DFT results

## α-bismuth selenide, S replacing Se (6-fold site), sublattice concentration 1/21
r2SCAN+D3(BJ) results
substitution energy E_sub: -0.11 eV